Calculated properties

Formula & Symmetry & Method & Remark & Formation energy [eV atom⁻¹] \\
\hline
Pb2SnC2 & Imm2 & rev-vdW-DF2 & - & 1.14 \\
TiZr$_{2}$Ru$_{4}$Ge$_{2}$Si$_{2}$ & #71 & optB88-vdW & doubtful: it includes the strain energy of another functional's geometry & -0.57 \\
AuAlSe$_{2}$ & #122 & GGA-PBEsol & - & -0.43 \\
La$_{2}$AuCu & #26 & GGA-PBEsol & - & -0.46 \\
SrZrIrAl & #216 & MACE-MPA-0 (machine-learned potential) & - & -0.12 \\
ScRh$_{2}$CoB & #123 & GGA-PBEsol & - & -0.64 \\
MgGeZnSe3 & P3m1 & TM & doubtful: the cell isn't fully relaxed & -0.61 \\
C6H14AuN4O12 & P-1 & vdW-DF-C09 & doubtful: it includes the strain energy of another functional's geometry & -0.83 \\